Crystal, Space group, Case, Theory, Remark, Mean electron mass [electron masses]
CrMoO6, Pmc21, -, DFT-PBEsol, doubtful, 1.45
AsO6PbSb, #149, -, LAK, -, 0.39
SnGeSSe, Pm, "sheet, 4 layers", rVV10, doubtful, 0.29
Mg2CdC3N6, C2/m, -, mBJ, -, 1.10
delta-GaSe, -, "sheet, N = 4 layers", r²SCAN+D4, doubtful, 0.15
MoSSe, Imm2, -, SCAN, doubtful, 0.54
GaAl5Sb3As3, Pm, -, DFT-PBEsol, -, 0.09
1T-HfSe2, P-3m1, "sheet, 3 layers", GLLB-SC, -, 0.37
Al2SeS, P63mc, -, PBE+D3(BJ), -, 0.49
ordered Sc0.75Al0.125In0.125N, #8, -, DFT-PBE, -, 0.34
O6Sn5Zn, #6, "sheet, 1-layer-thick film", DFT-r2SCAN, -, 1.49
AuGeSc, #216, -, DFT-r2SCAN, -, 0.64
ordered Sc0.125In0.125Al0.75N, #8, -, DFT-PBEsol, -, 0.32
ordered SnS1.5Se0.5, #8, -, PBE+D3, doubtful, 0.36
MoSeTe, #12, -, rev-vdW-DF2, -, 0.56
AsO14Sb3Si2, #143, -, SCAN, -, 0.48